Simulation summary

MoSTe/PtSeTe heterobilayer; r²SCAN+rVV10 with HSE06 band edges; ΔEc (MoSTe relative to PtSeTe): 0.353 eV
MoTeS/PtSSe heterobilayer; r²SCAN+rVV10 with HSE06 band edges; ΔEc (MoTeS relative to PtSSe): -0.746 eV
SnS2 on WSeTe; r²SCAN+rVV10 with HSE06 band edges (remark: unreliable, as it has next to no gap); ΔEc (SnS2 relative to WSeTe): -1.502 eV
ZrSe2 on ZrS2; r²SCAN+rVV10 with HSE06 band edges; ΔEc (ZrSe2 relative to ZrS2): 0.082 eV
phosphorene on SnSe2; r²SCAN+rVV10 with HSE06 band edges (remark: unreliable, as it has next to no gap); ΔEc (phosphorene relative to SnSe2): 1.073 eV
GaSe/WTe2 heterobilayer; r²SCAN+rVV10 with HSE06 band edges; ΔEc (GaSe relative to WTe2): 0.231 eV
SnS2/phosphorene heterobilayer; r²SCAN+rVV10 with HSE06 band edges (remark: unreliable, as it has next to no gap); ΔEc (SnS2 relative to phosphorene): -0.934 eV
Sb2Te3/phosphorene heterobilayer; r²SCAN+rVV10 with HSE06 band edges; ΔEc (Sb2Te3 relative to phosphorene): -0.676 eV
WSSe/GaTe heterobilayer; r²SCAN+rVV10 with HSE06 band edges; ΔEc (WSSe relative to GaTe): 0.202 eV
InSe/WTeS heterobilayer; r²SCAN+rVV10 with HSE06 band edges; ΔEc (InSe relative to WTeS): 0.335 eV
Mo0.5W0.5Te2 on PtTeS; r²SCAN+rVV10 with HSE06 band edges (remark: unreliable, as it has next to no gap); ΔEc (Mo0.5W0.5Te2 relative to PtTeS): 1.115 eV
MoTeSe on WSeTe; r²SCAN+rVV10 with HSE06 band edges; ΔEc (MoTeSe relative to WSeTe): -0.916 eV
MoTeS/CdI2 heterobilayer; r²SCAN+rVV10 with HSE06 band edges; ΔEc (MoTeS relative to CdI2): -1.174 eV
MoSTe on MoTe2; r²SCAN+rVV10 with HSE06 band edges; ΔEc (MoSTe relative to MoTe2): 0.413 eV
Sb2Te2Se/MoS2 heterobilayer; r²SCAN+rVV10 with HSE06 band edges; ΔEc (Sb2Te2Se relative to MoS2): -0.331 eV
SnS2 on HfNBr; r²SCAN+rVV10 with HSE06 band edges; ΔEc (SnS2 relative to HfNBr): -0.909 eV
HfSSe/WS2 heterobilayer; r²SCAN+rVV10 with HSE06 band edges; ΔEc (HfSSe relative to WS2): -0.973 eV
PdSe2/PtSSe heterobilayer; r²SCAN+rVV10 with HSE06 band edges; ΔEc (PdSe2 relative to PtSSe): 0.175 eV
W0.5Mo0.5S2/MoSe2 heterobilayer; r²SCAN+rVV10 with HSE06 band edges; ΔEc (W0.5Mo0.5S2 relative to MoSe2): -0.217 eV
W0.5Mo0.5Te2/MoSe2 heterobilayer; r²SCAN+rVV10 with HSE06 band edges; ΔEc (W0.5Mo0.5Te2 relative to MoSe2): 0.122 eV
SnSb2Te4/Sb2Te2Se heterobilayer; r²SCAN+rVV10 with HSE06 band edges; ΔEc (SnSb2Te4 relative to Sb2Te2Se): -0.075 eV
ZrSeS/MoSe2 heterobilayer; r²SCAN+rVV10 with HSE06 band edges; ΔEc (ZrSeS relative to MoSe2): -1.015 eV
MoS2/MoSi2N4 heterobilayer; r²SCAN+rVV10 with HSE06 band edges; ΔEc (MoS2 relative to MoSi2N4): -0.567 eV
WSeS/WSe2 heterobilayer; r²SCAN+rVV10 with HSE06 band edges; ΔEc (WSeS relative to WSe2): -0.460 eV
In2Se3-tet/PtTeS heterobilayer; r²SCAN+rVV10 with HSE06 band edges (remark: unreliable, as it has next to no gap); ΔEc (In2Se3-tet relative to PtTeS): 1.108 eV
MoTeS/PtTe2 heterobilayer; r²SCAN+rVV10 with HSE06 band edges (remark: unreliable, as it has next to no gap); ΔEc (MoTeS relative to PtTe2): -0.566 eV
HfSSe/MoS2 heterobilayer; r²SCAN+rVV10 with HSE06 band edges; ΔEc (HfSSe relative to MoS2): -0.621 eV
PtTe2/MoS2 heterobilayer; r²SCAN+rVV10 with HSE06 band edges; ΔEc (PtTe2 relative to MoS2): 0.175 eV
SnSe2/MoS2 heterobilayer; r²SCAN+rVV10 with HSE06 band edges; ΔEc (SnSe2 relative to MoS2): -0.893 eV
ZrSeS/HfSSe heterobilayer; r²SCAN+rVV10 with HSE06 band edges; ΔEc (ZrSeS relative to HfSSe): -0.070 eV
PtTeS/WSe2 heterobilayer; r²SCAN+rVV10 with HSE06 band edges (remark: unreliable, as it has next to no gap); ΔEc (PtTeS relative to WSe2): -1.544 eV
PtSe2/SnSe2 heterobilayer; r²SCAN+rVV10 with HSE06 band edges; ΔEc (PtSe2 relative to SnSe2): 0.967 eV